{"formula": "cyclopentadiene adsorbed on W(110)", "xc": "rev-vdW-DF2", "remark": "this method missed its lab check", "adsorption energy ΔE_ads (exothermic negative) [eV]": -2.60, "formation energy ΔEf with respect to gaseous CH4 and H2 [eV]": 3.40}